Calculated properties

| Formula | Symmetry | Case | Functional | Result |
|---|---|---|---|---|
| Ge | Fd-3m | interstitial F at the 30° Shockley partial, Burgers vector 1/6⟨112⟩, line along ⟨110⟩, glide plane (111), core structure: glide set, with its core atoms paired along the line, one defect per 16.1 Å of line | DFT-r2SCAN | F nearest-neighbour distance at the dislocation core (q = -1) 1.96 Å; Löwdin atomic charge of F at the dislocation core (defect charge state -1) -0.57 e; distance from the dislocation core center to the most stable site, q = -1 0.4 Å; ΔV/V (Voronoi) of its most favorable site in the clean core (q = -1) 4.9 % |
| Nb | Im-3m, No. 229 | F interstitial at the 1/2⟨111⟩ edge dislocation, b = 1/2⟨111⟩, ξ ∥ ⟨112⟩, (110) glide plane, defect repeated periodically every 8.0 Å along the line | DFT-PBEsol | d_NN(F) in the bulk 2.07 Å; Löwdin partial charge of F in bulk material -0.32 e |